Formula & Functional & Remark & d(I–H) in the adsorbate [angstrom] \\
\hline
HI adsorbed on θ-CuAl$_{2}$(101) (Al/Cu-terminated) & rev-vdW-DF2 & some starts fell apart, so it may be short-lived & 1.65 \\